Simulation summary

r2SCAN+rVV10 run on BPSG with an atomic ratio B:P:Si = 3:2:14 (modeled as Si₂₈B₆P₄O₇₅), reaction B-O + CH3OH → B-OCH3 + H-O of one molecule with one B-O bond, at one 1.35 Å bond picked for a low product, with the attacked B bonded to 3 O, and the leaving O to 1 B and 1 Si at an angle of 155° to the bond, in the product (remark: the glass is a bond-switching model; other bonds change too) finished: distance from the attacked B to the leaving O = 3.41 Å, distance from the attacked B to the molecule's O = 1.34 Å, distance from the molecule's O to the transferred H = 3.49 Å, distance from the leaving O to the transferred H = 0.99 Å